| Compound | Symmetry | System | Functional | Remark | Result |
|---|---|---|---|---|---|
| AlInO₃ | R3m, No. 160 | under uniaxial strain of +1% in the [112̄0] direction | DD-PBE0 | - | calculated band gap 4.56 eV |
| NbO₉Sn₂Sr₃ | P3̄m1, No. 164 | - | vdW-DF-cx | doubtful: a missing or small moment may come from starting with too little spin, or none | calculated band gap 0.00 eV |
| Al₂C₄MoTi₅ | P3m1, No. 156 | - | SevenNet-l3i5 (machine-learned potential) | - | volume 12.8 Å³ per atom |
| MoTaW₂ | P2/m, No. 10 | - | HSE06 | - | formation energy -0.09 eV per atom |
| Ni6InSb | P-6m2 | - | LDA | - | density of states within about 0.4 eV of the Fermi level 0.822 states/eV per atom; energy of mixing from Ni3In and Ni3Sb in the P63/mmc structure -26.57 meV/atom |
| Ni2AuAg | Fm-3m | on the lattice of Ni2AuSn | LAK | - | density of states within about 0.2 eV of the Fermi level 1.237 states/eV per atom; mean Fermi velocity 2.465 10⁵ m/s; spin polarisation near the Fermi level -75.43 %; largest spin moment on one atom 0.680 μB |
| Ca₂NiP | Amm2, No. 38 | - | r²SCAN | - | density of states within about 0.2 eV of the Fermi level 0.633 states/eV per atom; mean Fermi velocity 2.631 10⁵ m/s; Drude plasma energy (mean over directions) 2.635 eV; resistivity times mean free path, ρλ (mean over directions) 23.85 10⁻¹⁶ Ω m² |
| P₂TiW | P3̄m1, No. 164 | - | MACE-MPA-0 (machine-learned potential) | - | lowest optical phonon at the zone centre (negative if imaginary) 170.5 cm⁻¹ |